Relaxed structures from a DFT study of Sc on W's site at the 1/2⟨111⟩ edge dislocation in W (Im-3m)

They can include metastable forms and reference structures, such as a clean host or a free molecule. Learned potentials proposed many of the starting structures, and made any amorphous part.

The defect in the dipole's cell (ScW608), relaxed in PBEsol with the first 428 atoms held:
609
Lattice="39.8148 0 0 0.4843 31.2347 -2.5757 0 0 7.7272" pbc="T T T"
W 0.711 15.689 -1.291
W 3.355 15.82 -1.294
W 6.01 15.929 -1.294
W 14.012 15.882 -1.284
W 8.679 15.984 -1.291
W 11.351 15.967 -1.287
W 27.293 19.743 -1.307
W 29.903 19.706 -1.28
W 32.508 19.807 -1.268
W 24.691 19.888 -1.308
W 22.074 20.048 -1.298
W 35.114 19.969 -1.275
W 37.748 20.111 -1.284
W 0.592 20.234 -1.29
W 19.429 20.182 -1.291
W 3.272 20.339 -1.292
W 16.762 20.297 -1.286
W 5.967 20.417 -1.292
W 11.377 20.444 -1.288
W 14.076 20.389 -1.286
W 8.672 20.455 -1.29
W 28.317 24.322 -1.302
W 25.301 24.433 -1.316
W 34.634 24.493 -1.264
W 22.467 24.559 -1.307
W 37.432 24.606 -1.277
W 0.388 24.712 -1.285
W 19.688 24.675 -1.297
W 3.152 24.807 -1.289
W 16.925 24.777 -1.291
W 5.909 24.88 -1.291
W 8.663 24.918 -1.29
W 11.415 24.911 -1.289
W 14.168 24.861 -1.289
W 28.538 28.661 -1.29
W 31.413 28.692 -1.287
W 25.661 28.755 -1.287
W 34.294 28.822 -1.287
W 22.781 28.905 -1.29
W 19.92 29.047 -1.291
W 37.164 28.962 -1.287
W 40.011 29.091 -1.287
W 3.028 29.21 -1.289
W 17.08 29.177 -1.29
W 5.849 29.31 -1.29
W 14.257 29.289 -1.29
W 8.653 29.368 -1.291
W 11.45 29.361 -1.29
W 31.744 24.36 -1.244
W 5.374 9.097 -0.057
W 7.901 9.272 -0.063
W 26.541 22.045 -0.076
W 0.574 0.068 -0.001
W 17.627 0.074 -0.002
W 3.426 0.197 -0.001
W 14.772 0.211 -0.003
W 6.273 0.311 -0.003
W 11.928 0.324 0
W 9.102 0.365 -0.002
W 34.573 4.195 0
W 37.372 4.295 -0.003
W 0.37 4.408 -0.006
W 3.21 4.536 -0.01
W 6.105 4.687 -0.01
W 12.079 4.715 -0.001
W 9.093 4.819 0
W 37.193 8.722 -0.002
W 39.901 8.827 -0.008
W 2.76 8.949 -0.023
W 10.375 9.293 0.041
W 37.052 13.234 0.002
W 39.701 13.363 0
W 2.523 13.502 -0.004
W 5.157 13.643 -0.005
W 7.801 13.742 -0.004
W 13.098 13.666 0.002
W 10.452 13.753 0
W 31.679 17.526 0.002
W 34.318 17.644 0.003
W 36.952 17.787 0.001
W 18.472 17.949 0.001
W 39.592 17.923 -0.003
W 2.43 18.047 -0.005
W 5.097 18.148 -0.005
W 15.82 18.071 0.002
W 7.779 18.21 -0.003
W 10.468 18.217 0
W 13.151 18.166 0.002
W 29.042 21.943 -0.008
W 23.981 22.227 -0.038
W 34.084 22.199 0.041
W 36.724 22.337 0.015
W 21.334 22.366 -0.014
W 18.644 22.481 -0.005
W 39.41 22.452 0.003
W 2.308 22.552 -0.002
W 5.031 22.632 -0.004
W 15.933 22.578 -0.001
W 7.758 22.681 -0.003
W 10.486 22.687 -0.001
W 13.212 22.651 0
W 27.516 26.477 0.012
W 30.499 26.459 -0.01
W 24.566 26.638 -0.007
W 33.462 26.607 0.008
W 21.699 26.785 -0.009
W 36.336 26.751 0.008
W 18.875 26.91 -0.005
W 39.164 26.873 0.003
W 2.158 26.983 0
W 16.072 27.02 -0.002
W 4.952 27.076 -0.002
W 7.733 27.134 -0.003
W 10.508 27.145 -0.002
W 13.285 27.104 -0.001
W 33.269 30.965 0
W 36.119 31.087 -0.002
W 38.972 31.217 -0.001
W 12.895 9.13 0.063
W 31.534 22.019 0.076
W 7.845 6.914 1.249
W 33.685 1.962 1.288
W 36.509 2.071 1.286
W 39.346 2.193 1.285
W 2.385 2.325 1.284
W 13.895 2.44 1.286
W 5.261 2.468 1.286
W 8.141 2.579 1.282
W 11.014 2.568 1.288
W 36.365 6.465 1.286
W 39.13 6.564 1.281
W 2.091 6.674 1.271
W 4.908 6.789 1.259
W 11.331 6.902 1.325
W 36.219 10.936 1.29
W 38.894 11.047 1.287
W 1.731 11.175 1.279
W 4.355 11.326 1.27
W 6.958 11.479 1.267
W 9.565 11.543 1.288
W 12.173 11.461 1.306
W 33.473 15.345 1.292
W 36.124 15.464 1.291
W 38.766 15.598 1.287
W 1.592 15.734 1.284
W 14.896 15.844 1.292
W 4.239 15.86 1.281
W 12.24 15.945 1.29
W 6.899 15.955 1.283
W 9.57 15.986 1.287
W 28.16 19.714 1.275
W 30.771 19.728 1.302
W 25.556 19.831 1.266
W 33.374 19.86 1.307
W 22.949 19.998 1.275
W 35.988 20.02 1.298
W 20.313 20.139 1.283
W 38.631 20.154 1.289
W 1.483 20.271 1.284
W 17.653 20.261 1.288
W 4.169 20.369 1.283
W 6.868 20.435 1.285
W 12.278 20.431 1.289
W 14.973 20.361 1.29
W 9.574 20.457 1.287
W 29.625 24.324 1.299
W 26.275 24.381 1.25
W 32.724 24.407 1.321
W 23.402 24.52 1.266
W 35.573 24.531 1.308
W 20.612 24.637 1.277
W 38.357 24.643 1.295
W 1.309 24.746 1.289
W 17.845 24.745 1.283
W 4.072 24.835 1.286
W 15.086 24.836 1.286
W 6.828 24.898 1.285
W 9.58 24.921 1.286
W 12.332 24.899 1.287
W 26.622 28.713 1.289
W 29.496 28.659 1.29
W 32.372 28.73 1.287
W 23.739 28.855 1.287
W 35.253 28.87 1.289
W 20.871 29.001 1.285
W 38.115 29.006 1.289
W 1.141 29.131 1.288
W 18.025 29.135 1.285
W 3.97 29.246 1.286
W 6.786 29.336 1.285
W 12.383 29.343 1.285
W 15.196 29.255 1.286
W 9.586 29.374 1.285
W 3.644 8.994 2.544
W 6.228 9.16 2.504
W 8.746 9.3 2.54
W 27.375 21.99 2.507
W 24.843 22.174 2.525
W 1.525 0.112 2.575
W 4.377 0.238 2.574
W 15.724 0.166 2.573
W 7.218 0.338 2.571
W 12.874 0.291 2.574
W 10.042 0.362 2.574
W 35.505 4.226 2.575
W 38.308 4.331 2.572
W 1.313 4.449 2.568
W 4.167 4.583 2.566
W 7.089 4.737 2.574
W 13.058 4.661 2.581
W 10.076 4.81 2.566
W 38.098 8.755 2.572
W 0.982 8.865 2.564
W 11.222 9.255 2.642
W 35.28 13.158 2.579
W 37.936 13.276 2.577
W 0.766 13.408 2.574
W 3.401 13.55 2.571
W 13.976 13.623 2.578
W 6.037 13.683 2.571
W 11.336 13.732 2.577
W 8.685 13.758 2.573
W 32.56 17.559 2.578
W 35.196 17.692 2.578
W 37.831 17.834 2.575
W 0.66 17.966 2.572
W 16.705 18.033 2.577
W 3.317 18.084 2.57
W 14.043 18.138 2.578
W 5.99 18.174 2.571
W 8.675 18.219 2.573
W 11.364 18.205 2.576
W 29.852 21.943 2.608
W 32.369 22.081 2.645
W 34.953 22.248 2.605
W 22.222 22.323 2.556
W 19.544 22.444 2.569
W 37.614 22.377 2.585
W 0.498 22.487 2.577
W 16.838 22.548 2.574
W 3.215 22.581 2.572
W 14.12 22.63 2.576
W 5.939 22.653 2.572
W 8.667 22.688 2.573
W 11.395 22.68 2.575
W 28.518 26.434 2.583
W 31.505 26.505 2.575
W 25.536 26.583 2.568
W 22.649 26.739 2.566
W 34.427 26.659 2.583
W 37.282 26.793 2.581
W 19.814 26.871 2.57
W 40.102 26.911 2.577
W 3.09 27.016 2.574
W 17.005 26.986 2.572
W 5.88 27.1 2.573
W 8.658 27.144 2.573
W 11.433 27.137 2.574
W 14.212 27.08 2.574
W 31.377 30.904 2.578
W 34.218 31.004 2.575
W 37.07 31.13 2.574
W 3.022 6.712 3.841
W 5.87 6.835 3.829
W 5.223 11.382 3.842
W 7.826 11.514 3.846
W 26.424 19.783 3.842
W 23.821 19.945 3.847
W 27.263 24.342 3.824
W 24.346 24.479 3.839
W 21.538 24.598 3.849
W 34.625 1.996 3.863
W 37.454 2.111 3.861
W 0.48 2.236 3.86
W 3.342 2.372 3.86
W 14.856 2.39 3.862
W 6.223 2.512 3.862
W 11.973 2.532 3.86
W 9.099 2.584 3.859
W 37.286 6.497 3.86
W 0.238 6.599 3.854
W 8.96 6.919 3.85
W 12.319 6.864 3.899
W 37.113 10.971 3.865
W 39.78 11.088 3.86
W 2.609 11.222 3.852
W 13.041 11.413 3.883
W 10.437 11.53 3.874
W 34.358 15.382 3.868
W 37.005 15.508 3.865
W 39.646 15.643 3.862
W 2.473 15.778 3.858
W 15.778 15.802 3.867
W 5.124 15.897 3.857
W 13.127 15.916 3.867
W 7.788 15.974 3.86
W 10.46 15.981 3.864
W 29.031 19.7 3.86
W 31.639 19.763 3.882
W 34.242 19.916 3.879
W 21.195 20.095 3.856
W 36.866 20.067 3.87
W 18.542 20.222 3.863
W 39.518 20.195 3.863
W 2.377 20.306 3.859
W 15.868 20.331 3.865
W 5.068 20.395 3.859
W 7.77 20.447 3.861
W 13.178 20.412 3.865
W 10.476 20.453 3.863
W 30.748 24.329 3.899
W 33.686 24.453 3.89
W 36.505 24.568 3.879
W 18.767 24.71 3.857
W 39.28 24.678 3.868
W 2.231 24.778 3.863
W 16.005 24.808 3.861
W 4.99 24.859 3.861
W 7.746 24.911 3.861
W 10.498 24.919 3.862
W 13.25 24.882 3.862
W 27.58 28.676 3.862
W 30.454 28.664 3.868
W 24.7 28.804 3.863
W 33.333 28.774 3.864
W 36.209 28.917 3.865
W 21.824 28.954 3.861
W 39.063 29.049 3.864
W 18.971 29.092 3.86
W 2.086 29.171 3.863
W 16.137 29.217 3.861
W 4.91 29.28 3.861
W 13.319 29.319 3.861
W 7.72 29.356 3.861
W 10.518 29.371 3.861
W 16.676 0.12 5.149
W 5.325 0.277 5.149
W 13.822 0.253 5.149
W 8.161 0.356 5.148
W 36.438 4.259 5.149
W 39.246 4.369 5.146
W 2.259 4.491 5.142
W 5.133 4.634 5.141
W 11.078 4.768 5.137
W 39.001 8.79 5.146
W 1.873 8.905 5.135
W 4.513 9.043 5.108
W 7.064 9.223 5.073
W 1.645 13.455 5.149
W 4.278 13.598 5.146
W 6.918 13.717 5.147
W 38.711 17.879 5.149
W 1.544 18.008 5.147
W 4.206 18.118 5.146
W 6.884 18.195 5.147
W 28.222 21.951 5.107
W 25.703 22.115 5.086
W 23.107 22.277 5.124
W 20.442 22.406 5.141
W 17.742 22.515 5.148
W 4.122 22.608 5.147
W 6.848 22.669 5.148
W 29.501 26.424 5.149
W 23.604 26.691 5.143
W 20.755 26.829 5.144
W 17.939 26.949 5.147
W 6.806 27.119 5.148
W 9.583 27.148 5.149
W 15.141 27.052 5.149
W 39.438 0.025 5.15
W 2.475 0.155 5.151
W 10.984 0.347 5.151
W 14.028 4.606 5.156
W 8.095 4.783 5.159
W 36.287 8.69 5.151
W 12.057 9.2 5.225
W 9.556 9.3 5.156
W 36.167 13.195 5.154
W 38.819 13.319 5.152
W 12.218 13.703 5.154
W 9.568 13.762 5.15
W 33.439 17.599 5.154
W 36.074 17.739 5.153
W 17.589 17.992 5.153
W 14.932 18.106 5.154
W 9.572 18.221 5.15
W 12.259 18.189 5.153
W 30.696 21.97 5.212
W 33.223 22.145 5.207
W 35.836 22.293 5.172
W 38.511 22.415 5.157
W 1.403 22.52 5.151
W 15.027 22.606 5.151
W 9.577 22.69 5.15
W 12.304 22.668 5.151
W 26.515 26.529 5.15
W 32.489 26.555 5.159
W 35.384 26.706 5.16
W 38.225 26.834 5.155
W 1.223 26.947 5.152
W 4.022 27.047 5.15
W 12.358 27.123 5.15
W 32.322 30.931 5.152
W 35.168 31.045 5.15
W 38.021 31.173 5.15
W 35.567 2.032 6.438
W 38.399 2.151 6.436
W 1.431 2.28 6.436
W 4.301 2.42 6.437
W 12.933 2.49 6.436
W 7.182 2.55 6.436
W 10.057 2.582 6.439
W 35.444 6.435 6.438
W 38.208 6.53 6.435
W 1.163 6.636 6.426
W 3.961 6.749 6.413
W 6.849 6.882 6.393
W 35.324 10.903 6.442
W 38.005 11.008 6.439
W 0.849 11.131 6.433
W 3.483 11.273 6.424
W 6.089 11.435 6.417
W 8.694 11.537 6.429
W 35.241 15.422 6.443
W 37.886 15.553 6.44
W 13.293 6.811 6.466
W 10.273 6.922 6.451
W 11.304 11.501 6.455
W 19.297 15.623 -1.289
W 16.658 15.759 -1.285
W 26.237 4.123 0.002
W 29.014 4.094 0.001
W 31.79 4.123 0.001
W 23.449 4.186 -0.003
W 20.655 4.291 -0.001
W 17.836 4.413 0.004
W 14.991 4.553 0.006
W 23.552 8.638 -0.029
W 26.289 8.575 -0.005
W 29.024 8.553 -0.009
W 31.747 8.574 0.002
W 34.475 8.634 0.001
W 20.849 8.729 0.002
W 18.153 8.838 0.011
W 15.489 8.967 0.025
W 29.025 13.024 0.001
W 31.713 13.048 0.002
W 23.659 13.144 -0.008
W 26.337 13.053 0
W 34.39 13.124 0.003
W 21.006 13.256 -0.007
W 18.362 13.386 -0.002
W 15.731 13.527 0.003
W 26.379 17.54 -0.005
W 29.029 17.483 -0.001
W 23.743 17.669 -0.005
W 21.111 17.814 -0.002
W 27.611 30.895 -0.001
W 30.434 30.886 0.002
W 24.773 30.991 0.001
W 21.919 31.123 0.001
W 25.276 1.925 1.288
W 28.077 1.872 1.288
W 30.876 1.886 1.288
W 22.457 2.025 1.288
W 19.62 2.15 1.289
W 16.769 2.289 1.288
W 25.36 6.331 1.27
W 28.104 6.323 1.284
W 30.851 6.332 1.288
W 22.592 6.438 1.291
W 33.606 6.383 1.288
W 19.821 6.526 1.29
W 17.058 6.647 1.302
W 14.247 6.764 1.31
W 28.123 10.792 1.283
W 30.826 10.796 1.288
W 33.529 10.848 1.29
W 22.729 10.912 1.286
W 25.427 10.861 1.267
W 20.05 11.03 1.285
W 17.401 11.148 1.295
W 14.775 11.3 1.302
W 25.469 15.329 1.283
W 28.135 15.262 1.285
W 30.809 15.27 1.289
W 22.817 15.445 1.282
W 20.176 15.579 1.286
W 17.538 15.714 1.29
W 18.58 0.028 2.574
W 27.169 4.1 2.58
W 29.939 4.097 2.577
W 32.716 4.143 2.576
W 24.384 4.157 2.576
W 21.585 4.253 2.573
W 18.78 4.372 2.579
W 15.945 4.505 2.583
Sc 24.477 8.611 2.573
W 27.239 8.563 2.574
W 29.924 8.555 2.575
W 32.659 8.59 2.576
W 21.722 8.697 2.577
W 35.381 8.661 2.577
W 19.056 8.799 2.583
W 16.372 8.921 2.594
W 13.754 9.071 2.624
W 27.236 13.044 2.578
W 29.921 13.025 2.577
W 24.553 13.113 2.571
W 32.607 13.069 2.578
W 21.887 13.219 2.568
W 19.243 13.34 2.573
W 16.607 13.479 2.577
W 27.261 17.512 2.572
W 29.912 17.485 2.577
W 24.62 17.621 2.571
W 21.988 17.766 2.573
W 19.353 17.905 2.576
W 28.553 30.88 2.577
W 25.72 30.951 2.575
W 22.871 31.077 2.577
W 20.014 31.214 2.575
W 26.213 1.898 3.865
W 29.013 1.866 3.864
W 31.811 1.906 3.864
W 23.399 1.989 3.864
W 20.57 2.109 3.865
W 17.723 2.242 3.865
W 26.265 6.346 3.861
W 29.023 6.315 3.866
W 31.769 6.346 3.863
W 23.497 6.379 3.882
W 34.526 6.407 3.864
W 20.745 6.497 3.87
W 17.983 6.606 3.873
W 15.192 6.724 3.884
W 26.316 10.811 3.858
W 29.027 10.794 3.865
W 31.728 10.807 3.863
W 23.613 10.913 3.876
W 34.428 10.874 3.866
W 20.94 10.986 3.864
W 18.283 11.105 3.867
W 15.647 11.246 3.875
W 26.358 15.301 3.86
W 29.029 15.259 3.862
W 31.698 15.289 3.866
W 23.701 15.402 3.858
W 21.058 15.53 3.861
W 18.418 15.669 3.864
W 22.524 4.226 5.149
W 30.84 8.562 5.149
W 22.778 13.171 5.144
W 20.124 13.296 5.147
W 28.144 17.491 5.149
W 25.499 17.579 5.147
W 22.866 17.716 5.147
W 26.667 30.919 5.15
W 25.317 4.134 5.155
W 28.09 4.094 5.154
W 30.866 4.106 5.153
W 33.644 4.167 5.151
W 19.718 4.332 5.153
W 16.895 4.459 5.158
W 25.402 8.591 5.177
W 28.116 8.556 5.15
W 33.565 8.611 5.154
W 22.667 8.666 5.153
W 19.948 8.763 5.163
W 17.263 8.878 5.163
W 14.615 9.017 5.189
W 28.129 13.03 5.153
W 30.819 13.035 5.154
W 25.45 13.084 5.152
W 33.499 13.094 5.154
W 17.485 13.431 5.151
W 14.854 13.576 5.154
W 30.797 17.501 5.153
W 20.232 17.861 5.15
W 29.495 30.875 5.152
W 23.823 31.032 5.153
W 20.967 31.169 5.151
W 27.147 1.879 6.44
W 29.944 1.873 6.441
W 32.747 1.931 6.44
W 24.338 1.957 6.44
W 21.512 2.063 6.44
W 18.673 2.196 6.44
W 15.813 2.338 6.439
W 27.192 6.326 6.434
W 29.936 6.323 6.438
W 24.429 6.377 6.44
W 32.688 6.362 6.44
W 21.66 6.461 6.446
W 18.904 6.568 6.448
W 27.227 10.805 6.433
W 29.926 10.79 6.438
W 32.63 10.826 6.441
W 24.52 10.861 6.436
W 21.827 10.954 6.441
W 19.165 11.063 6.442
W 16.522 11.196 6.448
W 27.248 15.281 6.437
W 29.918 15.26 6.441
W 32.587 15.314 6.443
W 24.584 15.36 6.434
W 21.936 15.489 6.434
W 16.127 6.685 6.457
W 13.906 11.357 6.458
